DFT results

When GeSi3O8 (P312) (ordering with P312 symmetry, 50% of pairs unlike) is calculated with PBE0 (remark: doubtful: it includes the strain energy of another functional's geometry), the energy relative to the P3 order is 0.088 meV/atom.

We ran PBEsol on TiZrSi2O8 (P321) (ordering with P321 symmetry, 100% of pairs unlike) (remark: doubtful: it includes the strain energy of another functional's geometry) and found that its energy relative to the P3 order is -0.011 meV/atom.